With transition-state theory on rev-vdW-DF2//r²SCAN+rVV10, we obtain for the reaction HfCpCl3 → Hf(C5H5)Cl2* + Cl* (HfCpCl3 = trichloro(cyclopentadienyl)hafnium) at a full inhibitor layer of acetylacetone (enol) (bound by Hacac → C5H7O2* + ½ H2; 2.5 per nm²), less one molecule per cell, on bare ruthenium(0001) (at a gas pressure of 10 Pa, in a 1.57 nm² simulation cell) (remark: not checked against measurements; an unconfirmed saddle; the inhibitors move aside, over an unknown barrier; with estimated vibrations) an Arrhenius activation energy for reaction from the adsorbed state (250 °C) of 0.34 eV, a log10 k_fwd (k_fwd in s⁻¹, adsorbed reactant) at 250 °C of 9.9, a log10(k_−1/s⁻¹) for the reverse step at 250 °C of 4.2 and a log10(r_fwd / s⁻¹) per site at 250 °C, reverse reaction neglected of 4.0.

Calculations on the reaction Ru(tmm)(CO)3 → Ru(tmm)(CO)2* + CO (Ru(tmm)(CO)3 = tricarbonyl(trimethylenemethane)ruthenium) at a full inhibitor layer of aniline (bound by aniline + OH* → C6H6N* + H2O; 2.3 per nm²), less one molecule per cell, on hydroxylated monoclinic ZrO2(-111), with 4.5 bridging OH per nm² (1.33 nm² cell, gas at 10 Pa) with transition-state theory on optB88-vdW//r²SCAN+rVV10 (remark: not checked against measurements; an unconfirmed saddle; with estimated vibrations) yield an Arrhenius activation energy for reaction from the adsorbed state (250 °C) of 1.82 eV, a log10 k_fwd (k_fwd in s⁻¹, adsorbed reactant) at 250 °C of -4.5, a log10(k_−1/s⁻¹) for the reverse step at 250 °C of 8.3 and a log10 of the reactive sticking coefficient at 250 °C of -11.1.

With transition-state theory on rev-vdW-DF2//r²SCAN+rVV10, we obtain for the reaction Ru(C6H6)(chd) → Ru(C6H6)* + chd (Ru(C6H6)(chd) = (benzene)(1,3-cyclohexadiene)ruthenium) at a full inhibitor layer of (dimethylamino)trimethylsilane (bound by SiMe3(NMe2) + H* → SiC3H9* + C2H7N; 2.8 per nm²) on a-SiO2 with an OH site density of 4.1 sites/nm² (at a gas pressure of 10 Pa, in a 1.45 nm² simulation cell) (remark: not checked against measurements; a higher saddle may lie on the way; from a constrained structure, not a true saddle; one patch of a glass that a learned potential made; the constraint may raise the top; the slab has a lower form; the true top may be higher; with estimated vibrations) an Arrhenius activation energy for reaction from the adsorbed state (250 °C) of 4.62 eV, a log10 k_fwd (k_fwd in s⁻¹, adsorbed reactant) at 250 °C of -31.7 and a log10 of the reactive sticking coefficient at 250 °C of -45.4.

With transition-state theory on optB88-vdW//r²SCAN+rVV10, we obtain for the reaction N-H* + Hf(NMe2)4 → N-Hf(NMe2)3* + HNMe2 (Hf(NMe2)4 = tetrakis(dimethylamido)hafnium) at a full inhibitor layer of hexafluoroacetylacetone (enol) (bound by Hhfac + NH2* → C5HO2F6* + NH3; 1.7 per nm²) on amorphous Si3N4 with 4.3 NH2 and 4.3 NH per nm² (1.16 nm² cell, gas at 10 Pa) (remark: not checked against measurements; its edge-sharing tetrahedra may be unusually reactive; one patch of a glass that a learned potential made; the slab has a lower form; with estimated vibrations) an Arrhenius activation energy for reaction from the adsorbed state (250 °C) of 2.03 eV, a log10 k_fwd (k_fwd in s⁻¹, adsorbed reactant) at 250 °C of -10.9 and a log10 of the reactive sticking coefficient at 250 °C of -21.6.